SCAN+rVV10 predicts that kotulskite (PdTe) has a formation energy of -0.42 eV atom⁻¹. Experimentally, it has a formation enthalpy of -37.7 kJ/mol (kotulskite, 298.15 K).

r2SCAN gives the (110) surface of Zr2CoNiSb2 (I-42d) (8.5 Å film) a surface formation energy of 1.40 J/m2.

PBEsol gives a (100) film of Y4Ru3Ni (about 7 Å thick ({110} on the underlying cubic axes), with Co for the outermost Ni) an average nearest-neighbor distance of 2.816 Å, a vertical distance between the top and bottom atoms of 4.901 Å and a distance from a substituted site to the nearest host atom in the film of 2.714 Å.

MACE-MPA-0 (machine-learned potential) gives La4PtCu3 (Pmm2) a θD from the mean sound velocity of 137.4 K.

vdW-DF-cx gives Li2ScMnS4 (P2/m) an electronic density of states near the Fermi level (within about 0.4 eV) of 0.231 states/eV per atom, a spin polarisation of the electronic states near the Fermi level of 85.12 % and a highest spin moment of any atom of 3.675 Bohr magnetons.

GAM gives CdSnWO6 (P42nm) an electron effective mass of 0.84 mₑ.

PET-OMat-S (machine-learned potential) predicts that La2NiSn4(1 1 0) (Amm2) (4.8 Å thick) has a surface formation energy of 0.82 J/m2.

PBEsol predicts that SrLa7 (Immm) has a minimum optical phonon frequency ω_min at the Γ point (imaginary modes negative) of 31.76 cm⁻¹.

PBEsol gives La3PtSi3 (P-1) an electronic density of states near the Fermi level (within about 0.4 eV) of 0.720 states/eV per atom.

BEEF-vdW predicts that ZrNi2Cu (I4/mmm) (remark: doubtful: it includes the strain energy of another functional's geometry) has a formation energy of -0.32 eV atom⁻¹.

r2SCAN gives MoRuIrO6(11-20) (P3m1) (6.9 Å thick) (remark: doubtful) a surface formation energy of 1.48 J/m2.

PBEsol predicts that oxygen-site nitrogen (4-fold site) in SrPuO4 (R-3m) (sublattice concentration 1/16) has a substitution energy E_sub of 3.97 eV.

HSE06+D3(BJ) predicts that a sheet of Hf3S2SeTe3 (R3) (1 layer) has a calculated Eg of 0.49 eV.

PBEsol gives La3Ga6Si5Ge (R3) a formation energy of -0.40 eV atom⁻¹.

HSE06 gives palladium-site platinum (site 1 of 3) in Mg2Pd8Zn (P4/mmm) (sublattice concentration 1/32) a substitution energy E_sub of -0.07 eV.

LDA predicts that Mg5HgO6 (C2/m) (remark: doubtful: it includes the strain energy of another functional's geometry) has an excess enthalpy over a mechanical mixture of P3221 HgO and P3221 MgO of 62.47 meV atom⁻¹.